Simulation summary

formula	symmetry	case	theory	remark	result
Si(100) slab with H surface coverage of 8.5 atoms per square nanometre, built from the bare p(2×2) surface with buckled dimers	-	removal of one surface atom as SiH2(g), surface unit cell of 1.18 nm²	RPBE//r²SCAN+rVV10	not checked against measurements; a rebuilt layer, which a real surface needn't reach; an upper bound	lowest removal energy found among the sites, with any ligands supplied by the surface 3.82 eV
fifth transition state in the aqueous cleavage of the Ge-O bond of GeF3-OGe(OH)3 (a cluster model of GeO2) by HF	-	3 further explicit waters, etchant at 1 mol/L, associative path; at this point: Ge-O breaks	B3LYP-D4/C-PCM	-	Ge–O distance to the leaving group 3.053 Å; absolute value of the imaginary frequency 65 cm⁻¹
B at the Σ5 (310)[001] symmetric tilt grain boundary in fcc Ir	-	one solute atom per 0.94 nm²	r²SCAN	this method missed its lab check	solute binding energy at the most stable site relative to an interstitial site in bulk Ir, negative if bound -1.77 eV
gas-phase ion-pair formation e⁻ + Ge(CH2SiMe3)Cl3 → GeCl3⁻ + CH2SiMe3⁺ (rearranged) + e⁻	-	-	r²SCAN-D4//ωB97X-D3(BJ)	not checked against measurements	thermochemical reaction threshold ΔE(0 K) 5.96 eV
wurtzite GaN	P63mc	interstitial H, charge -1	GGA-PBEsol	-	minimum principal value of the onsite force-constant tensor Φ_ii of the hydrogen atom 5.1 eV/Å²; middle eigenvalue of the on-site force-constant matrix of H 6.9 eV/Å²; maximum principal value of the onsite force-constant tensor Φ_ii of the hydrogen atom 6.9 eV/Å²
a single Mo adatom on Mo(110) with Si in a quarter of its top layer	-	-	r²SCAN+rVV10	the added element's arrangement is assumed	shortest distance to an Si atom at the most stable adsorption site 2.40 Å; elevation above the unadsorbed surface's outermost atom at the energetically lowest site 1.42 Å; atoms-in-molecules (AIM) charge at the lowest-energy site -0.18 e; absolute value of the Hirshfeld-projected spin moment on the adatom, most stable site 0.00 μB
sulfur atom adsorbed on the (0001) surface of ruthenium	-	S coverage 1.7 atoms/nm², lowest-energy site	rev-vdW-DF2	-	signed vertical distance of S above the clean slab's top atoms 1.70 Å; distance between S and the closest Ru atom 2.32 Å; net Bader charge of S -0.41 e
gaseous AlMe3(CO)⁺	-	doublet, cation of: carbonyltrimethylaluminium	ωB97X-D3(BJ)	-	stockholder (Hirshfeld) charge on Al 0.58 e; least positive Hirshfeld (stockholder) charge on one coordinated methyl group -0.08 e; most positive sum of stockholder (Hirshfeld) atomic charges over one methyl ligand 0.27 e; total Hirshfeld charge of the carbon monoxide ligand 0.29 e; Hirshfeld spin population ρ_spin(Al) 0.13; lowest Hirshfeld spin population among the CH3 ligands 0.06
cubic tantalum carbide	Fm-3m	vacancy-assisted ruthenium migration, substituting for Ta, as a complex with a vacant Ta site	optB86b-vdW on r²SCAN geometries	the same calculation in r2SCAN missed its lab check	activation energy of diffusion at a fixed vacancy concentration 4.58 eV
low-density amorphous structure of InGaZnO4 at 5.24 grams per cubic centimetre	-	Zn atom (neighbours O at 1.89, 1.95, 1.95 and 2.27 Å; nearest metal Ga at 2.85 Å), undefected host, quenched structure no. 7	r²SCAN	not checked against measurements; a learned potential made the glass	initial-state Zn 1s binding energy relative to the average for zinc in the defect-free film 0.68 eV
cubic nickel	Fm-3m	Cd solute atom at the (111) surface, Cd substituting for a mid-terrace surface Ni atom on unreconstructed vicinal (332), close-packed B-type steps (triangular microfacet), terrace width 11.3 Å, one Cd per 7.3 Å of step	RPBE on rescaled PBEsol geometries	-	local magnetic moment on Cd 0.0 μB
dissociation of adsorbed BI into adsorbed B and I on Cu(111)	-	-	rev-vdW-DF2	this method missed its lab check	intrinsic activation energy of the surface step, from the adsorbed reactant 0.67 eV
pristine monoclinic HfO2(-111) slab after swapping 6.9 O atoms per nm² for 2 F atoms each	-	removal of one surface atom as HfF4(g), surface unit cell of 1.31 nm²	rev-vdW-DF2//r²SCAN+rVV10	not checked against measurements; an upper bound	lowest removal energy found among the sites, with any ligands supplied by the surface 3.94 eV
product-side complex on the gas-phase pathway from SiCl3(CH2CH2CH3) + Si(O)(OSiH3)3 to SiCl3(CHCH2CH3) + Si(OH)(OSiH3)3	-	doublet; second reactant: a molecular model of a non-bridging oxygen, which is an Si-O radical; surface modeled: silica	ωB97M-V//ωB97X-D3(BJ)	not checked against measurements	H(298 K) − ΣH(free reactants, 298 K) -126.8 kJ mol⁻¹
CH3C-covered Al-terminated RuAl(100)	-	1.07 nm² surface supercell	RPBE//rev-vdW-DF2	not checked against measurements	E_f per adsorbate at 7.4 nm⁻² (average, referenced to CH4(g) and H2(g)) 3.55 eV; E_f per adsorbate at 8.4 nm⁻² (average, referenced to CH4(g) and H2(g)) 3.61 eV
gas-phase dissociative ionization e⁻ + AlCl2(Me-amd) → AlCl(Me-amd)⁺ + Cl + 2 e⁻	-	Me-amd: N,N'-dimethylacetamidinato	r²SCAN-D4//ωB97X-D3(BJ)	not checked against measurements	thermochemical reaction threshold ΔE(0 K) 10.91 eV
decomposition of adsorbed cyclo[CH2CH2CHCHCH] to adsorbed cyclopentadiene and adsorbed H on Rh(211)	-	-	harmonic transition-state theory on rev-vdW-DF2	this method missed its lab check on barriers	log10 of the forward rate constant in s⁻¹ at 200 °C 11.2; log10 of the forward rate constant in s⁻¹ at 300 °C 11.4; log10 of the forward rate constant in s⁻¹ at 400 °C 11.5; log10(k_rev/s⁻¹) at 300 °C, per site at unit coverages 7.0
an isolated pair of neutral Ge and As atoms	-	lowest electronic state found, classical scattering by the repulsive part of the potential, by centre-of-mass energy	scalar-relativistic CCSD(T)	not checked against measurements	MTCS at 100 eV 3.79 Å²; MTCS at 300 eV 2.38 Å²
gaseous RuCl(NH2)⁺	-	quartet, cation of: amidochlororuthenium	PBE0-D3(BJ)//ωB97X-D3(BJ)	the doublet is spin-contaminated, so the true gap may differ much	doublet-state electronic energy with respect to the quartet state 0.35 eV
SiI3CH2CHCH2 adspecies on the Si-terminated (011) surface of IrSi (cell axes b < a < c)	-	-	rev-vdW-DF2	-	longest Si–I bond in the adsorbed species 2.52 Å
surface reaction CH3N(CH2)CH2CH2N(CH3)CH3_ads → CH3N(CH3)CH2CH2NCH3_ads + CH2_ads at the Ni/Si-terminated (111) surface of NiSi	-	-	harmonic transition-state theory on r²SCAN+rVV10//rev-vdW-DF2	the same calculation in rev-vdW-DF2 missed its lab check on barriers	log10 of the forward rate constant in s⁻¹ at 200 °C 5.9; log10 of the forward rate constant in s⁻¹ at 300 °C 7.2; log10 of the forward rate constant in s⁻¹ at 400 °C 8.2; log10(k_rev/s⁻¹) at 300 °C, per site at unit coverages -3.5
α-quartz silica	P3_221	fluorine incorporated on the oxygen sublattice paired with aluminum incorporated on the silicon sublattice, charge -1, spin 1/2, about C1 symmetry, nucleus: Si with 3 O at 1.63 to 1.65 Å, with the most spin	HSE	this charge is never the stable one; the isotropic part lacks core polarization	Fermi-contact hyperfine coupling a for silicon-29 -1230 MHz; ²⁹Si anisotropic HFCC A_aniso (A∥ = A_iso + 2A_aniso) -50.5 MHz
free-standing monolayer h-BN with a four-atom hole (one N and its three neighbours) whose 6 rim atoms are O-substituted, plus one adsorbed Sn atom	-	-	HSE06+rVV10 on r²SCAN+rVV10 geometries	the same calculation in r2SCAN+rVV10 missed its lab check	adsorption energy at the most stable site, relative to the isolated atom (positive = bound) 0.52 eV; relative energy of the permeation transition state (reference: isolated atom) 0.72 eV; energy of the lowest-energy site referenced to the adatom on the pristine sheet 0.02 eV; E_TS for penetration vs. adatom on the pristine sheet 1.26 eV
bare rutile TiO2(110)	-	ordered monolayer of the phosphonic acid C8H19O3P (R-PO(OH)2 → RPO3H* + H*, R = octyl, H* on a surface anion), 3.49 molecules/nm², 2 per cell	optB88-vdW on rev-vdW-DF2 geometries	not checked against measurements; sensitive to the slab's thickness; protons moved, so the layer isn't quite the equation's product	average reaction energy per adsorbate (uncoated surface and gas as reference, negative = favourable) -3.35 eV